Q: What does r2SCAN give for Na3VO4 (P-43m)?
A: The lattice constant a is 4.888 Å, the density is 2.614 g/cm³ and the mean distance to the nearest neighbour is 1.932 Å.
In experiments on Na3VO4 (cubic), the density is 2.722 g/cm³.